a-InGaZnO$_{4}$ at a low density of 5.53 g/cm³, Zn atom (neighbours O at 1.91, 1.96 and 2.17 Å; H at 1.59 Å; nearest metal In at 2.96 Å; 1.59 Å from the defect) at two interstitial H from a split H2 (charge 0; as one H on metal and a hydroxyl; the metals nearest to either H are Zn at 1.6 Å, Ga at 2.4 Å, Zn at 2.5 Å, Ga at 2.6 Å and Zn at 2.7 Å) | HSE06 ΔSCF on r²SCAN geometries (remark: not checked against measurements; a learned potential made the glass) | Zn 2p binding energy relative to the average for zinc in the defect-free film -0.36 eV
amorphous Ga-Zn-O with Ga:Zn = 1:2, metal with a share of the trapped electrons at an O vacancy (charge 0) | LAK ΔSCF on r²SCAN geometries (remark: not checked against measurements; a learned potential made the glass; some sites include a lasting rearrangement of the glass) | Zn 2p binding energy minus its mean value in the defect-free film (averaged over 24 Zn sites) 0.00 eV | min. ΔBE(Zn 2p) (24 Zn sites, vs. mean Zn BE of the defect-free film) -0.48 eV | Zn 2p core-level binding energy shift relative to the Zn average in the defect-free film (maximum over 24 sites where the atom is Zn) 0.59 eV | 1σ scatter in ΔE$_{B}$(Zn 2p) over 24 sites where the atom is Zn 0.27 eV | mean Zn 2p binding energy of the 4 sites bound to 2 O minus that of all Zn atoms in the defect-free film 0.18 eV | mean Zn 2p binding energy of the 19 sites bound to 3 O minus that of all Zn atoms in the defect-free film -0.06 eV
amorphous mixed oxide of indium, gallium and zinc in the atomic proportions 2:1:3, Zn atom (neighbours O at 1.93, 1.96, 2.05 and 2.08 Å; nearest metal Zn at 2.94 Å), pristine, quenched model 7 | LAK ΔSCF on r²SCAN geometries (remark: not checked against measurements; a learned potential made the glass) | Zn 2p binding energy relative to the average for zinc in the defect-free film 0.06 eV
amorphous In-Zn oxide (In:Zn = 2:1), Zn atom (neighbours O at 2.03, 2.07, 2.19 and 2.21 Å; H at 1.65 Å; nearest metal Zn at 3.07 Å; 1.65 Å from the defect) at two interstitial H from a split H2 (charge 0; as one H on metal and a hydroxyl; the metals nearest to either H are Zn at 1.6 Å, Zn at 2.4 Å, In at 2.5 Å, Zn at 2.6 Å and In at 2.7 Å) | r²SCAN ΔSCF (remark: not checked against measurements; a learned potential made the glass) | Zn 2p binding energy relative to the average for zinc in the defect-free film 0.06 eV
amorphous Ga-Zn-O with Ga:Zn = 1:1, Zn atom (neighbours O at 1.97, 2.03 and 2.14 Å; H at 1.55 Å; nearest metal Ga at 2.90 Å; 1.55 Å from the defect) at interstitial H (charge -1; as H on metal; nearest metals Zn at 1.6 Å, Zn at 2.2 Å, Zn at 2.4 Å, Zn at 2.8 Å and Ga at 2.8 Å) | LAK ΔSCF on r²SCAN geometries (remark: not checked against measurements; a learned potential made the glass; usually not the lowest form at this charge; includes a lasting rearrangement of the glass; without the cell's charged background, about 0.2 eV higher per unit of positive charge) | Zn 2p binding energy relative to the average for zinc in the defect-free film 0.38 eV